Ge on Zr's site in amorphous Ru50Zr50, mean over sites / PBEsol on r2SCAN geometries (remark: not checked against measurements; a learned potential made the glass; only 1 site gave a value; sites were chosen for an easy hop of the host's atom) / defect-pair binding energy with a neighbouring V_Zr (positive: attractive, negative: repulsive) 0.13 eV / activation barrier for a jump into an adjacent vacant Zr site 0.25 eV
amorphous Ni50Zr50 with one Zr atom replaced by Ta, site average / DFT (r2SCAN) (remark: not checked against measurements; a learned potential made the glass; only 1 site gave a value; sites were chosen for an easy hop of the host's atom) / defect-pair binding energy with a neighbouring V_Zr (positive: attractive, negative: repulsive) -0.13 eV / activation barrier for a jump into an adjacent vacant Zr site 0.60 eV